compound	space group	system	functional	remark	result
A15 AuTi3	-	W_Au center, x_W = 6.25%	PBEsol	-	density of states N(E) averaged over approximately EF ± 0.4 eV 1.142 states/eV per atom
Mn2Fe3Co4Ni3	Cm	neutral Ni-on-Fe antisite (next to 5 Co, 6 Fe and 1 Ni), 36-atom cell	PBEsol	doubtful	density of states N(E) averaged over approximately EF ± 0.4 eV 1.340 states/eV per atom; spin polarisation in the vicinity of the Fermi level -14.29 %; total spin magnetic moment of the cell 37.05 μB; largest local spin magnetic moment μ_spin 2.393 μB
Sc4CN	C2/m, #12	neutral N_C center, calculated in a cell of 36 atoms	HSE06	-	density of states N(E) averaged over approximately EF ± 0.4 eV 0.438 states/eV per atom
Pt2Cr	Fmmm, #69	-	r²SCAN	-	density of states N(E) averaged over approximately EF ± 0.4 eV 0.646 states/eV per atom; largest local spin magnetic moment μ_spin 2.913 μB
NiPdPt2Fe6	P4mm, #99	-	PBEsol	-	density of states N(E) averaged over approximately EF ± 0.4 eV 0.933 states/eV per atom; spin polarisation in the vicinity of the Fermi level -35.46 %; largest local spin magnetic moment μ_spin 2.907 μB
ZnInGa3	P1	Cd substituting for Zn, 1 in 5	HSE03	-	density of states N(E) averaged over approximately EF ± 0.4 eV 0.325 states/eV per atom
CaLa2CBi	P4/mmm, #123	neutral Bi_Ca center, calculated in a cell of 30 atoms	r²SCAN	-	density of states N(E) averaged over approximately EF ± 0.4 eV 0.368 states/eV per atom
PtTi3Si4	Pm, #6	neutral V_Si center (site 3 of 4), calculated in a cell of 32 atoms	vdW-DF	-	density of states N(E) averaged over approximately EF ± 0.4 eV 0.618 states/eV per atom
Ru6NbTa2Ti3	P4mm, #99	-	HSE06	-	density of states N(E) averaged over approximately EF ± 0.4 eV 0.690 states/eV per atom
Zn6Hf2Y	P6/mmm, #191	neutral Zn_Hf center, calculated in a cell of 27 atoms	r²SCAN	doubtful: the average over energy may be far from the value at the Fermi level itself, and can even change the other way	density of states N(E) averaged over approximately EF ± 0.4 eV 0.528 states/eV per atom
Ga13Mg3	Amm2, #38	Zn_Ga center (site 3 of 7), 1/26 substitution	r²SCAN	-	density of states N(E) averaged over approximately EF ± 0.4 eV 0.339 states/eV per atom
SnTi3	Pm-3m, #221	Zn_Sn center, 1/8 substitution	HISS	-	density of states N(E) averaged over approximately EF ± 0.4 eV 0.799 states/eV per atom
Ag3Au13	Amm2, #38	neutral V_Au center (site 1 of 7), calculated in a cell of 32 atoms	r²SCAN	-	density of states N(E) averaged over approximately EF ± 0.4 eV 0.257 states/eV per atom
AgPt3Y2Ge4	P-4m2, #115	neutral Pt_Y center, calculated in a cell of 30 atoms	HSE06	-	density of states N(E) averaged over approximately EF ± 0.4 eV 0.330 states/eV per atom
LaPt2Ag3	P6/mmm	neutral Ag-on-Pt antisite, 36-atom cell	PBEsol	-	density of states N(E) averaged over approximately EF ± 0.4 eV 0.365 states/eV per atom
Cu3AgPt	I4mm, #107	neutral Pt_Cu center (next to 9 Cu and 4 Pt), calculated in a cell of 25 atoms	r²SCAN	-	density of states N(E) averaged over approximately EF ± 0.4 eV 0.409 states/eV per atom
V	Im-3m	-	HSE06	-	density of states N(E) averaged over approximately EF ± 0.4 eV 1.266 states/eV per atom
NiRhSi2	P4mm, #99	Ge_Si center (next to 4 Ni, 2 Rh and 4 Si), 1/16 substitution	HSE06	-	density of states N(E) averaged over approximately EF ± 0.4 eV 0.253 states/eV per atom
SnGaMg14	P-6m2, #187	-	LDA	-	density of states N(E) averaged over approximately EF ± 0.4 eV 0.374 states/eV per atom
Pt3Cu5	Cmmm	neutral Cu-on-Pt antisite (next to 8 Cu and 4 Pt), 32-atom cell	HSE06	-	density of states N(E) averaged over approximately EF ± 0.4 eV 0.333 states/eV per atom
NiLiH3	Pm-3m, #221	-	WC	-	density of states N(E) averaged over approximately EF ± 0.4 eV 0.156 states/eV per atom
PtCu3	Pm-3m	Ni substituting for Pt, 1 in 8	PBEsol	-	density of states N(E) averaged over approximately EF ± 0.4 eV 0.556 states/eV per atom
Ni3Ta	Pm-3n, #223	Ti_Ta center, 1/8 substitution	v2-sregTM	-	density of states N(E) averaged over approximately EF ± 0.4 eV 0.882 states/eV per atom
Zn2Ni6C	Fm-3m, #225	Al_Zn center, 1/8 substitution	r²SCAN	-	density of states N(E) averaged over approximately EF ± 0.4 eV 0.357 states/eV per atom
AgPt3Ca4	R-3m, #166	neutral Ca_Pt center (8-fold site), calculated in a cell of 32 atoms	PBEsol	-	density of states N(E) averaged over approximately EF ± 0.4 eV 0.409 states/eV per atom
Co16Al15W	Fm-3m	-	LDA	-	density of states N(E) averaged over approximately EF ± 0.4 eV 0.664 states/eV per atom; largest local spin magnetic moment μ_spin 0.001 μB
Ti5Nb3N8	P-1	V substituting for Nb (site 1 of 2), 1 in 6	HSE06	doubtful: the cell isn't fully relaxed	density of states N(E) averaged over approximately EF ± 0.4 eV 0.318 states/eV per atom; spin polarisation in the vicinity of the Fermi level -0.89 %; total spin magnetic moment of the cell 1.455 μB; largest local spin magnetic moment μ_spin 1.857 μB
In3Cu8Mg	Cm, #8	-	HISS	-	density of states N(E) averaged over approximately EF ± 0.4 eV 0.282 states/eV per atom
HfPdSi	P21/m	-	mBEEF	-	density of states N(E) averaged over approximately EF ± 0.4 eV 0.291 states/eV per atom
PtRhYSi2	I-4m2, #119	neutral Rh_Pt center, calculated in a cell of 25 atoms	PBEsol	-	density of states N(E) averaged over approximately EF ± 0.4 eV 0.483 states/eV per atom
TiZr4ScSi4	P4/m, #83	Ge_Si center, 1/16 substitution	PBEsol	-	density of states N(E) averaged over approximately EF ± 0.4 eV 0.828 states/eV per atom
MgCu9Sn2	R-3m	Zn substituting for Cu (site 1 of 3), 11.1% Zn	LDA	-	density of states N(E) averaged over approximately EF ± 0.4 eV 0.315 states/eV per atom